First-principles data

We ran PBEsol on HSE06 geometries on an Ag_C center in diamond (carbon) (charge -1, spin 1, about C3v symmetry, nucleus: Ag with 12 C at 1.89 to 2.57 Å, part of the defect and with the most spin) (remark: transition-metal guests' couplings missed their lab check; the orbital term is left out, and may be large) and found that its anisotropic ¹⁰⁷Ag hyperfine constant b (A_∥ = a + 2b) is 16.9 MHz.